Ti3S3Se2Te (space group P3m1) was studied in GFN1-xTB (tight binding) (remark: doubtful: it relaxed to a cell whose proportions differ from the given one's by over 8%), where its atomic volume equals 17.9 Å³/atom. Within PBEsol, CrAsSiO (space group Pmma) is found to have a cell parameter a of 5.304 angstrom, a b of 3.728 angstrom, a lattice constant c of 5.443 angstrom, a calculated density of 5.277 g/cm³ and a mean NN distance of 2.066 angstrom.